compound  symmetry  functional  result
Gd3CBr5  P-1  r²SCAN+rVV10 shifted to the HSE06 gap  refractive index at long wavelengths 2.48; electronic permittivity 6.13; refractive index at 589 nm 2.55; birefringence at long wavelengths 0.105; birefringence at 589 nm 0.240; onset of direct absorption at 1 per μm 1.12 eV
CsNaNpBr6  P-31c  r²SCAN+rVV10 shifted to the HSE06 gap  refractive index at long wavelengths 1.69; electronic permittivity 2.87; refractive index at 589 nm 1.73; birefringence at long wavelengths 0.000; birefringence at 589 nm 0.002; Abbe number 24
La2BiRhO6  P21/c  r²SCAN shifted to the HSE06 gap  refractive index at long wavelengths 2.46; electronic permittivity 6.06; refractive index at 589 nm 2.64; birefringence at long wavelengths 0.094; birefringence at 589 nm 0.121; onset of direct absorption at 1 per μm 2.76 eV
MgMn2S4  Imma  r²SCAN shifted to the HSE06 gap  refractive index at long wavelengths 2.99; electronic permittivity 8.93; refractive index at 589 nm 3.65; birefringence at long wavelengths 0.339; birefringence at 589 nm 1.070; onset of direct absorption at 1 per μm 1.14 eV
C28H22Cl2N4O8Re2  P-1  r²SCAN+rVV10 shifted to the HSE06 gap  refractive index at long wavelengths 1.88; electronic permittivity 3.55; refractive index at 589 nm 1.97; birefringence at long wavelengths 0.175; birefringence at 589 nm 0.247; Abbe number 11
C4H9N7  P2_1/m  r²SCAN+rVV10 shifted to the HSE06 gap  refractive index at long wavelengths 1.66; electronic permittivity 2.74; refractive index at 589 nm 1.68; birefringence at long wavelengths 0.247; birefringence at 589 nm 0.263; Abbe number 48
SrIBr  C2/m  r²SCAN+rVV10 shifted to the HSE06 gap  refractive index at long wavelengths 1.81; electronic permittivity 3.27; refractive index at 589 nm 1.85; birefringence at long wavelengths 0.030; birefringence at 589 nm 0.033; Abbe number 28
Cs4AtBr3  Cmmm  r²SCAN shifted to the HSE06 gap + spin-orbit coupling  refractive index at long wavelengths 1.68; electronic permittivity 2.81; refractive index at 589 nm 1.71; birefringence at long wavelengths 0.002; birefringence at 589 nm 0.003; Abbe number 26